DFT results

formula, case, theory, remark, result
first transition state of Si-O bond breaking in the aqueous etching of SiO₂ by H₃PO₄ (modeled with the SiF₃-OSiH₃ cluster), "6 further explicit waters, etchant at 1 mol/L, associative path; at this point: Si-O forms", ωB97M-V/SMD//B3LYP-D4, -, Wiberg bond order (WBO) of the silicon–oxygen bond to the leaving group 0.77; net atomic charge of the silicon centre from intrinsic atomic orbitals 2.07 e; leaving-oxygen IAO charge -1.02 e; Wiberg bond index (WBI) for the incipient Si–O bond 0.21
the reaction SiH3Cl* → SiH3* + Cl* on Co/Si-terminated CoSi(100) precovered with 1.9 (Cp) per nm², 1.56 nm² cell, harmonic transition-state theory on optB88-vdW//rev-vdW-DF2, "the same calculation in rev-vdW-DF2 missed its lab check on clean surfaces' barriers; the barrier may be too high, as the path starts above the reactants' lowest state", "log10 of the backward rate constant in site⁻¹ s⁻¹ at 300 °C and unit coverages 7.2; log10(reaction probability per collision from the gas) at 300 °C, site blocking by the layer ignored 0.0"
"NH₂/H-terminated Si(100)-(2×1) (one of each per dimer, all NH₂ on the same side of the dimer row)", "band of the symmetric C-H stretch of CH3 bonded to N (3 modes per cell) at the reacting site after the step N-H* + Hf(NEtMe)4 → N-Hf(NEtMe)3* + HNEtMe, 1.2 nm² cell", r2SCAN+rVV10, the product may have lower forms, average bond length for the stretching mode 1.102 angstrom; Cartesian force constant of the bonded pair projected onto the bond axis 27.0 eV/Å²
NF₃ adsorbed on a freestanding MoS₂ monolayer with one S vacancy per 16 top-layer S sites, "coverage 0.72 per nm², intact", r2SCAN+rVV10, "at best metastable, as a reacted form is lower in r2SCAN+rVV10", net Bader charge of the adsorbate -0.03 e; vacuum-level change caused by the adsorbate 0.02 eV